Calculated properties

Q: What does r²SCAN give for Rb2CaH4 [I4/mmm]?
A: The energy above the ground-state hull is 4 meV atom⁻¹, the cohesive energy of the solid is 2.28 eV per atom and the mass density is 2.41 g/cc.